Crystal & System & Functional & Remark & Result \\
\hline
HfO2 (amorphous, 6.7 surface OH per nm²) & C atom (in C6H17HfN2O; bonded to 2 H, N and C; 2.5 Å above the adsorbate-free surface's top heavy atom) of the adsorbed product of the step O-Hf(NEtMe)3* + H2O → O-Hf(NEtMe)2(OH)* + HNEtMe (earlier: Hf(NEtMe)4 binds at O-H and loses NEtMe as HNEtMe), adsorbate coverage of 0.84 per nm² & r2SCAN+rVV10 & one small patch, and a learned potential made the glass; the product may have lower forms & shortest bond length C-H 1.09 Å; longest bond length C-H 1.10 Å; bond length C-N 1.46 Å; bond length C-C 1.53 Å \\
bare Ge(100), with buckled dimers (p(2×2)) & C atom (bonded to 3 H and C; 3.1 Å above the adsorbate-free surface's top heavy atom) of intact adsorbed AlEt3, coverage 0.78 per nm² & r2SCAN+rVV10 & at best metastable, as a reacted form is lower & shortest bond length C-H 1.09 Å; longest bond length C-H 1.10 Å; bond length C-C 1.53 Å \\
pristine β-Ga2O3(010) & C atom (in C2H6Ga; bonded to 3 H and Ga; C-Ga 1.94 Å) of reacted GaMe3 (split into C2H6Ga (on O) and CH3 (on Ga)), adsorbate coverage of 0.73 per nm² & r2SCAN+rVV10 & the surface is metastable, as it has a lower form; other products may be lower & shortest bond length C-H 1.09 Å; longest bond length C-H 1.10 Å; height above the adsorbate-free surface's top heavy atom 2.5 Å \\
hydroxylated (0001) surface of α-Al2O3 with a bridging OH density of 15.3 nm⁻² & C atom (in a molecule with no bond to the surface; bonded to 3 H and C; one of 6 alike) of intact adsorbed W(NtBu)2(NMe2)2, adsorbate coverage of 0.73 per nm² & r2SCAN+rVV10 & - & shortest bond length C-H 1.09 Å; longest bond length C-H 1.10 Å; bond length C-C 1.54 Å; height above the adsorbate-free surface's top heavy atom 3.2 Å \\
AlN(0001) with 0.75 F per top-layer Al atom & C atom (bonded to 3 H and C; C-C 1.47 Å) of intact adsorbed acetylacetone (enol), adsorbate coverage of 1.00 per nm² & r2SCAN+rVV10 & the slab has an unscreened polarization field; a bond of the surface opens & shortest bond length C-H 1.09 Å; longest bond length C-H 1.10 Å; height above the adsorbate-free surface's top heavy atom 1.8 Å \\
dehydrated a-SiO2 (strained, exposed Si sites, 1.4 free OH nm⁻²) & C atom (bonded to 2 H, N and C; one of 4 alike) of intact adsorbed SiH2(NEt2)2, adsorbate coverage of 0.69 per nm² & r2SCAN+rVV10 & one small patch, and a learned potential made the glass; the surface is metastable, as it has a lower form; at best metastable, as a reacted form is lower & shortest bond length C-H 1.09 Å; longest bond length C-H 1.10 Å; bond length C-N 1.47 Å; bond length C-C 1.52 Å; height above the adsorbate-free surface's top heavy atom 2.3 Å \\